DFT results

compound & symmetry & case & functional & remark & result \\
\hline
hydroxylated α-cristobalite SiO2(101) (single silanols, 4.9 OH/nm²) & - & C atom (in C6H18N3Si; bonded to 3 H and N; one of 6 alike) of the adsorbed product of the step O-H* + SiH(NMe2)3 → O-Si(NMe2)3* + H2, adsorbed at a surface density of 0.61 × 10¹⁴ per cm² & PBEsol ΔSCF on r²SCAN+rVV10 geometries & not checked against measurements; the product may have lower forms & core-level C 1s binding-energy shift (relative to C bonded to 3 H and N in gaseous SiH(NMe2)3) 0.04 eV \\
bare Mo(110) & - & C atom (in CH3Al; bonded to 3 H and Al) of reacted AlHMe2 (split into CH3Al (on Mo), H (on Mo) and CH3 (on Mo)), coverage 0.89 per nm² & PBEsol ΔSCF on r²SCAN+rVV10 geometries & not checked against measurements; other products may be lower; a charge-transfer final state, so the main line may lie higher & core-level C 1s binding-energy shift (relative to C bonded to 3 H and Al in gaseous AlHMe2, after adding the adsorbate-free surface's work function) -1.59 eV \\
monoclinic HfO2 & P21/c & C on O's site next to F on O's site, charge -1, on the O site with 4 Hf at 2.14 to 2.25 Å and the O site with 3 Hf at 2.04 to 2.14 Å, atom: C with 4 Hf at 2.11 to 2.14 Å, 1 F at 2.60 Å and 2 O at 2.68 to 2.73 Å, part of the defect & r²SCAN ΔSCF & such values missed their lab check & core-level C 1s binding-energy shift (relative to interstitial C at charge +4) -12.06 eV; initial-state part of the C 1s shift (relative to interstitial C at charge +4) -10.58 eV; final-state (screening) part of the C 1s shift (relative to interstitial C at charge +4) -1.48 eV \\
bare Ru(0001) & - & C atom (in C8H8O2Ru; bonded to H, 2 C and Ru; one of 4 alike) of reacted tricarbonyl(1,3-cyclohexadiene)ruthenium (split into C8H8O2Ru (on Ru) and CO (on Ru)), coverage 0.99 per nm² & r²SCAN ΔSCF on r²SCAN+rVV10 geometries & not checked against measurements; other products may be lower; a charge-transfer final state, so the main line may lie higher & core-level C 1s binding-energy shift (relative to C bonded to H, 2 C and Ru in gaseous Ru(chd)(CO)3, 1.43, 1.51 and 2.22 Å from its heavy neighbours, after adding the adsorbate-free surface's work function) -1.10 eV; final-state (screening) part of the C 1s shift (relative to C bonded to H, 2 C and Ru in gaseous Ru(chd)(CO)3, 1.43, 1.51 and 2.22 Å from its heavy neighbours, after adding the adsorbate-free surface's work function) -1.97 eV \\
AlN(0001), with NH2 on three in four of the top Al atoms and NH3 on the rest & - & C atom (in C5HF6O2, which has no bond to the surface; bonded to 3 F and C; one of 2 alike) of reacted hexafluoroacetylacetone (enol) (split into C5HF6O2 (with no bond to the surface) and H (on N)), coverage 1.00 per nm² & HSE06 ΔSCF on r²SCAN+rVV10 geometries & not checked against measurements; the slab has an unscreened polarization field; other products may be lower & core-level C 1s binding-energy shift (relative to C bonded to 3 F and C in gaseous Hhfac, 1.34, 1.34, 1.34 and 1.52 Å from its heavy neighbours) -3.23 eV \\